DFT results

formula, space group, case, theory, remark, result
Fe3Ir2Pt4Ni3, P2/m, on the lattice of Fe3Co2Pt4Ni3, DFT-PBEsol, -, net magnetic moment 1.07 μB/atom
YAu4Ga, Cmmm, -, DFT-r2SCAN, -, volume 19.6 Å³/atom
Al₆Co₅, "Immm, No. 71", -, rev-vdW-DF2, -, density of states within about 0.4 eV of the Fermi level 0.456 states/eV per atom
MnCoPtAu6, Cm, -, SevenNet-0 (machine-learned potential), -, shear modulus (Hill average) 19.69 GPa; Young's modulus (Hill average) 56.53 GPa; Poisson's ratio (Hill average) 0.436; longitudinal speed of sound in a polycrystal 3.245 km/s; transverse speed of sound in a polycrystal 1.095 km/s; elastic Debye temperature 144.9 K
GaNb₃N, "Cmcm, No. 63", -, DFT-HSE06, -, formation energy -0.82 eV/atom
HgZnAg₂Pd₄, "P4/mmm, No. 123", -, PET-MAD-S 1.6 (machine-learned potential), -, formation energy -0.24 eV/atom
H6InGaN2F6, Cm, "+2% biaxial strain in the (001) plane, other dimensions held", DFT-r2SCAN, -, mean distance to the nearest neighbour 1.475 Å; shortest distance from H to its first shell of neighbours 1.021 Å; longest distance from H to its first shell of neighbours 1.028 Å
AlOCl, -, two-dimensional (2D) nanosheet, BLYP, -, electron affinity 1.69 eV
Ni₇PdPtFe₃, "Fmmm, No. 69", "Fmmm-ordered, unlike-pair fraction 80%", DFT-r2SCAN, -, density 10.37 g/cm³; mean distance to the nearest neighbour 2.514 Å; lattice constant a 7.205 Å; lattice constant b 7.227 Å; lattice constant c 21.64 Å
Sn₃Sr₈GeP₈, "P1, No. 1", -, DFT-r2SCAN, doubtful: it includes the strain energy of another functional's geometry, formation energy -0.95 eV/atom
Zr4CoPt3Ge4, Pm, -, DFT-PBEsol, -, density of states within about 0.4 eV of the Fermi level 0.515 states/eV per atom
Ta₂Cr₂C₃, "C2/m, No. 12", -, DFT-PBEsol, -, bulk modulus 269 GPa